Simulation summary

Crystal & Space group & System & Functional & Result \\
\hline
Sn2S3Se & - & Bi substituting for Se in a sheet, 1 in 6 & GGA-PBEsol & net magnetic moment of the simulation cell (spin only) 1 Bohr magnetons; maximum spin magnetic moment on a single atom 0.245 Bohr magnetons \\
tetragonal YFe$_{4}$Sn$_{6}$ & I-42m, tetragonal & - & r²SCAN & cell volume per atom 20.5 Å³/atom \\